Diffusion of interstitial Ir in hexagonal Ti2AlN (space group P63/mmc) was studied in RPBE on r²SCAN geometries (remark: not checked against measurements), where its migration barrier within the (001) plane equals 0.28 eV, its upper limit on the migration energy for diffusion in all three dimensions equals 8.56 eV and its dissolution energy of Ir at the rate-limiting saddle point (reference: bulk iridium) equals 1.04 eV.
Within PBEsol on r²SCAN geometries, Mg diffusion via vacancies in hexagonal Re (space group P63/mmc) (occupying the Re lattice site, associated with a missing Re atom) (remark: not checked against measurements) is found to have a migration barrier within the (001) plane of 1.76 eV, an upper limit on the migration energy for diffusion in all three dimensions of 1.92 eV, a highest saddle-point energy for solute jumps, relative to the most stable solute–vacancy pair of 0.82 eV and an E_b(solute–vacancy), with E_b > 0 for attraction of 0.26 eV.
Within RPBE, diffusion of the interstitial B along the Σ5 (310)[001] symmetric tilt grain boundary in fluorite NiSi2 (remark: not checked against measurements) is found to have a diffusion barrier along [001] of 1.62 eV.
Within PBEsol on r²SCAN geometries, Mo migration by the vacancy mechanism in Au (space group Fm-3m) (on Au's site, paired with a vacancy of Au) (remark: not checked against measurements) is found to have an E_m (3D) of 1.59 eV, a highest saddle-point energy for solute jumps, relative to the most stable solute–vacancy pair of 1.59 eV and an E_b(solute–vacancy), with E_b > 0 for attraction of 0.03 eV.
Ga migration by the interstitial mechanism in TaN (space group P-62m) was studied in RPBE on r²SCAN geometries (remark: not checked against measurements), where its diffusion barrier along [001] equals 2.96 eV, its upper limit on the migration energy for diffusion in all three dimensions equals 3.06 eV, its energy of the true interstitial relative to the lowest-energy configuration, in which it occupies a host site equals 1.73 eV and its diffusion barrier between interstitial sites, excluding paths that rest on a host atom's site equals 1.23 eV.
Within PBEsol on r²SCAN geometries, diffusion of interstitial Au in cubic Ni3Si (space group Pm-3m) (remark: not checked against measurements) is found to have an E_m (3D) of 1.68 eV and a dissolution energy of Au at the rate-limiting saddle point (reference: bulk gold) of 6.35 eV.
Sn migration by the vacancy mechanism in RhAl (space group Pm-3m) (on Al's site, paired with a vacancy of Al) was studied in optB86b-vdW on r²SCAN geometries (remark: not checked against measurements; activation energies built on it missed their lab check), where its E_m (3D) equals 2.10 eV and its highest saddle-point energy for solute jumps, relative to the most stable solute–vacancy pair equals 2.10 eV.
Within optB86b-vdW on r²SCAN geometries, Os migration by the vacancy mechanism in Nb2N (space group P-31m) (on Nb's site, paired with a vacancy of Nb) (remark: not checked against measurements; activation energies built on it missed their lab check) is found to have a migration barrier within the (001) plane of 3.10 eV, an upper limit on the migration energy for diffusion in all three dimensions of 3.79 eV and a highest saddle-point energy for solute jumps, relative to the most stable solute–vacancy pair of 2.54 eV.
Within PBEsol on r²SCAN geometries, diffusion of interstitial Rh in hexagonal WC (space group P-6m2) (remark: not checked against measurements) is found to have a migration barrier within the (001) plane of 0.92 eV, an upper limit on the migration energy for diffusion in all three dimensions of 3.77 eV and a dissolution energy of Rh at the rate-limiting saddle point (reference: bulk rhodium) of 11.59 eV.
Diffusion of interstitial Au in MgO (path: the lowest for long-range travel, charge -1) was studied in GGA-PBEsol (remark: not checked against measurements), where its activation barrier for hopping equals 0.91 eV.
diffusion of the pair of substitutional Cl and a vacancy on Al sites along the (211) twin boundary in θ-CuAl2 was studied in r²SCAN (remark: not checked against measurements; a lower path may exist), where its diffusion barrier along [01-1] equals 1.20 eV, its migration energy in the plane, orthogonal to [01-1] equals 1.20 eV, its minimum migration barrier over directions, relative to the bulk value equals -0.02 eV and its migration barrier in the easiest direction minus the bulk's, plus the segregation energy equals -0.54 eV.
Within r²SCAN, diffusion of the interstitial Cu along the Σ13 (320)[001] symmetric tilt grain boundary in rock-salt TiN (remark: not checked against measurements; a path might leave an antisite behind; may depend on the cell's width) is found to have a diffusion barrier along [2-30] of 6.81 eV, a minimum migration barrier over directions, relative to the bulk value of 1.14 eV and a migration barrier in the easiest direction minus the bulk's, plus the segregation energy of -5.60 eV.
Mn diffusion via vacancies in cubic NbC (space group Fm-3m) (occupying the Nb lattice site, associated with a missing Nb atom) was studied in r²SCAN (remark: not checked against measurements; activation energies built on it missed their lab check), where its E_m (3D) equals 4.47 eV and its highest saddle-point energy for solute jumps, relative to the most stable solute–vacancy pair equals 2.14 eV.
Ir diffusion via vacancies in cubic HfN (space group Fm-3m) (occupying the N lattice site, associated with a missing N atom) was studied in RPBE on r²SCAN geometries (remark: not checked against measurements; activation energies built on it missed their lab check), where its E_m (3D) equals 2.95 eV and its highest saddle-point energy for solute jumps, relative to the most stable solute–vacancy pair equals 2.69 eV.
Within r²SCAN, the homoepitaxial Ir adatom on fcc Ir(210) (surface reconstruction not considered) (remark: this method missed its lab check; this ideal face wouldn't be stable in equilibrium) is found to have a diffusion barrier E_m along [001] of 1.31 eV and a migration energy perpendicular to [001] of 1.67 eV.
Be migration by the vacancy mechanism in Ta2AlC (space group P63/mmc) (on Al's site, paired with a vacancy of Al) was studied in RPBE on r²SCAN geometries (remark: not checked against measurements; activation energies built on it missed their lab check), where its migration barrier within the (001) plane equals 0.67 eV and its highest saddle-point energy for solute jumps, relative to the most stable solute–vacancy pair equals 0.58 eV.
Sc diffusion via vacancies in cubic W (space group Pm-3n) (occupying the W lattice site, associated with a missing W atom) was studied in optB86b-vdW on r²SCAN geometries (remark: not checked against measurements), where its diffusion barrier along [010] equals 3.42 eV, its upper limit on the migration energy for diffusion in all three dimensions equals 3.48 eV, its highest saddle-point energy for solute jumps, relative to the most stable solute–vacancy pair equals 3.42 eV and its E_b(solute–vacancy), with E_b > 0 for attraction equals 0.65 eV.
Ta migration by the interstitial mechanism in MoC (space group P-6m2) was studied in optB86b-vdW on r²SCAN geometries (remark: not checked against measurements; a lower path may be missing), where its migration barrier within the (001) plane equals 4.07 eV, its upper limit on the migration energy for diffusion in all three dimensions equals 4.19 eV, its dissolution energy of Ta at the rate-limiting saddle point (reference: bulk tantalum) equals 12.31 eV and its diffusion barrier between interstitial sites, excluding paths that rest on a host atom's site equals 3.60 eV.
Within r²SCAN, Ti migration by the interstitial mechanism in NbN (space group P-6m2) (remark: not checked against measurements; a lower path may be missing) is found to have a diffusion barrier along [001] of 1.55 eV, an upper limit on the migration energy for diffusion in all three dimensions of 1.70 eV and a dissolution energy of Ti at the rate-limiting saddle point (reference: bulk titanium) of 11.17 eV.
Within r²SCAN, the Si adatom on Ni/Si-terminated δ-Ni2Si(001) (ideal cut, lowest-energy termination) (remark: this method missed its lab check on pure metals' adatoms; its lowest form is Ni vacancy plus Si adatom plus Ni adatom; this ideal face wouldn't be stable in equilibrium) is found to have a diffusion barrier E_m along [010] of 0.65 eV, a Q_∥ (E_f + E_m) for diffusion parallel to [010], stoichiometric crystal at 300 °C of 1.44 eV, a migration barrier along [010] relative to the lowest metastable state on the path of 0.57 eV, a transition-state energy relative to the unreconstructed defect for migration along [010] of 0.57 eV, a migration energy perpendicular to [010] of 0.82 eV and an Arrhenius activation energy for diffusion (formation + migration) at right angles to [010], stoichiometric material at 300 °C of 1.62 eV.
Diffusion of interstitial Au in hexagonal NbB2 (space group P6/mmm) was studied in RPBE on r²SCAN geometries (remark: not checked against measurements; a lower path may be missing), where its migration barrier within the (001) plane equals 3.80 eV, its upper limit on the migration energy for diffusion in all three dimensions equals 4.49 eV, its dissolution energy of Au at the rate-limiting saddle point (reference: bulk gold) equals 12.57 eV and its diffusion barrier between interstitial sites, excluding paths that rest on a host atom's site equals 0.07 eV.
Au diffusion via vacancies in cubic OsAl (space group Pm-3m) (occupying the Os lattice site, associated with a missing Os atom) was studied in PBEsol on r²SCAN geometries (remark: not checked against measurements; an upper bound; activation energies built on it missed their lab check), where its E_m (3D) equals 3.24 eV and its highest saddle-point energy for solute jumps, relative to the most stable solute–vacancy pair equals 2.28 eV.
Ta diffusion via vacancies in cubic RuSi (space group Pm-3m) (occupying the Ru lattice site, associated with a missing Ru atom) was studied in PBEsol on r²SCAN geometries (remark: not checked against measurements; an upper bound; activation energies built on it missed their lab check), where its E_m (3D) equals 3.35 eV and its highest saddle-point energy for solute jumps, relative to the most stable solute–vacancy pair equals 2.52 eV.
diffusion of the pair of substitutional Sb and a vacancy on Si sites in bulk tetragonal MoSi2 was studied in r²SCAN (remark: this method missed its lab check), where its barrier to migration equals 0.97 eV.